Computed values

diamond cubic Si (space group Fd-3m), Sb on Si's site next to Zn on Si's site, charge 0, spin 1/2, about Cs symmetry, nucleus: Sb with 3 Si at 2.54 Å and 1 Zn at 2.57 Å, part of the defect, 3.91 Å from the atom with the most spin / HSE06 hybrid DFT (remark: probably depends on the cell's size) / ¹²¹Sb quadrupolar coupling constant C<sub>Q</sub>: 298 MHz / asymmetry of the EFG tensor: 0.04 / Voronoi atomic spin population ρ: 0.003 electrons / PAW-sphere s spin population of the atom: -0.001 electrons / p-projected spin magnetization within the atom's PAW sphere: 0.001 electrons / d-orbital spin population in the atom's PAW sphere: 0.003 electrons
beta-silicon nitride (space group P6<sub>3</sub>/m), point defect Sb<sub>N</sub>, charge +1, spin 1/2, on the N site with 3 Si at a mean 1.74 Å, about Cs symmetry, nucleus: Sb with 3 Si at 2.41 to 2.61 Å and 2 N at 2.69 Å, part of the defect and with the most spin / r²SCAN on HSE06 geometries (remark: this charge is never the stable one) / ¹²¹Sb quadrupolar coupling constant C<sub>Q</sub>: -409 MHz / Voronoi atomic spin population ρ: 0.348 electrons